Computed values

| compound | symmetry | theory | volume per atom [Å³/atom] |
|---|---|---|---|
| monoclinic Mo3ReS5Te3 | #6 | DFT-LDA | 20 |